At the PBEsol level, fcc Rh shows a density of states within about 0.2 eV of the Fermi energy of 1.263 states/eV per atom and an average vF of 6.237 10⁵ m/s.